Task: estimate the transition-state theory on r2SCAN+rVV10 with PBEsol's prefactor result for an isolated Ni adatom at the B-type step (triangular microfacet) on Rh(111) (remark: this method missed its lab check on barriers; the slab's magnetism may be an artefact; the prefactor is assumed, and may be tenfold off).
Answer: rate per path of descending the step by exchange (25 °C) 23000 s⁻¹, rate per path of descending the step by exchange (100 °C) 950000 s⁻¹, rate per path of descending the step by exchange (250 °C) 6.6e+07 s⁻¹ and rate per path of descending the step by exchange (400 °C) 6.9e+08 s⁻¹